{"formula": "triclinic Al7P3As4", "sg": "P1", "case": "neutral As-on-P antisite (As_{P}) (site 3 of 3), 28-atom cell, μ_i = μ_i(pure element)", "xc": "DFT-PBEsol", "formation energy E_f [eV]": 0.30}
{"formula": "tetragonal Y2IrRh", "sg": "P4/mmm", "xc": "optB88-vdW", "DOS within ~0.4 eV of E_F [states/eV per atom]": 0.445}